Computed values

DFT (PBEsol) predicts that Pb₄SSe₂Te (C2/m, #12) has a bulk elastic modulus of 52 GPa. DFT (PBEsol) gives Zn₄SeS₂Te (I4̄, #82) a bulk elastic modulus of 68 GPa. DFT (PBEsol) predicts that mercury zinc sulfide (HgZn₂S₃) (P3m1, #156) has a bulk elastic modulus of 70 GPa. SevenNet-0 (machine-learned potential) gives Fe4SeS5 (C2) (remark: doubtful: it relaxed to a cell whose proportions differ from the given one's by over 8%) a bulk elastic modulus of 91 GPa. DFT (PBEsol) predicts that Ca₂MgCo₂ intermetallic (C2/m, #12) has a bulk elastic modulus of 57 GPa. PET-OMat-S (machine-learned potential) predicts that V₃Mo₂Pd intermetallic (P4/mmm, #123) has a bulk elastic modulus of 197 GPa. PET-OMat-S (machine-learned potential) gives Ta3NbPt4Si4 (Pm) a bulk elastic modulus of 218 GPa. PET-OMAD-S (machine-learned potential) predicts that HgZnS2 (I-42d) has a bulk elastic modulus of 67 GPa. r2SCAN meta-GGA gives hafnium cobalt arsenide (HfCo₄As₂) (P4₂/mnm, #136) (remark: doubtful) a bulk elastic modulus of 178 GPa. SevenNet-l3i5 (machine-learned potential) predicts that magnesium aluminum boride (MgAl₂B₆) (P6/mmm, #191) has a bulk elastic modulus of 175 GPa. HSE06 hybrid DFT gives barium strontium aluminum oxide (Ba₂SrAlO) (P4/mmm, #123) a bulk elastic modulus of 35 GPa. SevenNet-0 (machine-learned potential) predicts that lithium lutetium rhodium antimonide (LiLuRhSb) (Imm2, #44) has a bulk elastic modulus of 114 GPa.